ordered Hf0.75Zr0.25SnTe4, nanosheet | PET-OMat-S (machine-learned potential) | energy of mixing from ZrSnTe4 and HfSnTe4 as such sheets: -0.095 meV/atom